DFT results

tetragonal Th<sub>2</sub>Zn<sub>4</sub>Sb<sub>3</sub>N<sub>2</sub> in I4/mmm; r²SCAN; volume 21.4 Å³ per atom